Calculated properties

ZrO2 (P42/nmc), (100) surface, 3.6 Å film
functional: DFT (PBE)
E_vac − E_CBM: 2.74 eV
experiment: ZrO2 (phase not stated): electron affinity 2.5 eV

CsCl, (110) film, about 8 Å thick, with Ag for the outermost Cs
functional: DFT-LDA
E_vac − E_CBM: 6.72 eV

InGaSe2 (P3m1), sheet, 1 layer
functional: r²SCAN+D3(BJ)
remark: doubtful
E_vac − E_CBM: 4.28 eV

ordered GaSe0.75S0.25 (Cm, #8), 2D slab, number of layers: 1
functional: rVV10
remark: doubtful
E_vac − E_CBM: 4.24 eV

gallium mononitride (GaN), (10-10)-cut slab, thickness t ≈ 11 Å
functional: HSE06@PBE
E_vac − E_CBM: 3.88 eV

Ba2PCl (11-20) (R-3m, #166), d_slab = 4.6 Å
functional: HSE06@PBE
E_vac − E_CBM: 1.52 eV

Cu2InScO4 (copper indium scandium oxide) (P-3m1, #164), (11-20) slab, d_slab = 6.5 Å
functional: DFT (PBEsol)
E_vac − E_CBM: 3.95 eV

chalcopyrite AGS (110) (I-42d, #122), d_slab = 4.1 Å
functional: r2SCAN meta-GGA
E_vac − E_CBM: 3.62 eV

Bi2GaSbS6, 2D slab
functional: DFT (PBEsol)
remark: doubtful
E_vac − E_CBM: 5.06 eV

ordered Sn0.5Ge0.5O2 (010) (Cmmm, #65), d_slab = 6.6 Å
functional: r2SCAN meta-GGA
E_vac − E_CBM: 6.26 eV

ordered In0.5Ga0.5N (11-20) (P3m1, #156), d_slab = 8.3 Å
functional: HSE06@PBE
E_vac − E_CBM: 4.29 eV

perovskite lanthanum scandium oxide (001), d_slab = 11.3 Å
functional: HSE06+D3(BJ)-ATM
E_vac − E_CBM: 1.30 eV

lithium iodide (LiI) (Fm-3m, #225), (110) slab, d_slab = 17.0 Å
functional: HSE06@PBE
E_vac − E_CBM: 1.87 eV
experiment: LiI (Fm-3m): electron affinity 1.4 eV

Mo3Se2S4 (P1, #1), 2D slab, 2-layer stack
functional: PBE+D3(BJ)
remark: doubtful
E_vac − E_CBM: 4.10 eV

zinc-blende Si0.5Ge0.5 (110), 9.9 Å slab, dangling bonds saturated with H
functional: DFT-LDA
E_vac − E_CBM: 3.26 eV

ilmenite-type LiNbO3 (R-3), (10-11) surface, 4.3 Å film
functional: vdW-DF2
E_vac − E_CBM: 4.27 eV
experiment: LiNbO3 (R3c): electron affinity 1.5 eV